formula, system, method, remark, result
interstitial H near the interface of SiO2 on Si(110), "1.3 Å into the amorphous SiO2 from interface 1, bonded to 2 Si at charge +1, bonded to 1 Si at charge -1", HSE06, one site in one model; its rebonding leaves an atom further out short of a bond; its depth differs with its charge; this method missed its lab check, transition level above valence band of Si (+1/-1) 0.83 eV; transition level below conduction band of Si (+1/-1) 0.30 eV; transition level above valence band of amorphous SiO2 (+1/-1) 4.36 eV; transition level below conduction band of amorphous SiO2 (+1/-1) 3.11 eV
a Si vacancy near the interface of HfO2 on Si(001), "3.1 Å into the Si from interface 1, the upper (001) face of Si against HfO2", TASK, one site in one model; includes a wider rearrangement of the stack; the carrier is trapped on other atoms nearby; its rebonding leaves an atom further out short of a bond; the same calculation in HSE06 missed its lab check, transition level above valence band of Si (+2/+1) 0.49 eV
O vacancy near the interface of HfO₂/SiO₂ on the (001) surface of Si, "1.8 Å into the amorphous HfO2 from interface 3, the second interface of SiO2 with HfO2, at a site bonded to 3 Hf", HISS, one site in one model; the same calculation in HSE06 missed its lab check, transition level above valence band of Si (+1/0) 1.38 eV
interstitial Si near the interface of Si4O5N2 on Si(001), "0.3 Å into the amorphous Si4O5N2 from interface 1, bonded to 1 N + 3 Si at charge +2, bonded to 1 O + 2 Si at charge -2", HSE06, one site in one model; one charge is only metastable; includes a wider rearrangement of the stack; a charge may be bound only by the small cell; this method missed its lab check, transition level above valence band of Si (0/-1) 2.60 eV; transition level below conduction band of Si (0/-1) -1.47 eV; transition level above valence band of amorphous Si4O5N2 (0/-1) 5.08 eV; transition level below conduction band of amorphous Si4O5N2 (0/-1) 0.92 eV